Calculated properties

With r2SCAN on HSE06 geometries, we obtain for the Mg_Zn–Ag_Zn pair in wurtzite ZnO (charge 0, spin 1/2, about C1 symmetry) a sum of Ag atomic spin populations of 0.37 electrons, a sum of Mg atomic spin populations of 0.00 electrons, a sum of O atomic spin populations of 0.58 electrons and a sum of Zn atomic spin populations of 0.05 electrons.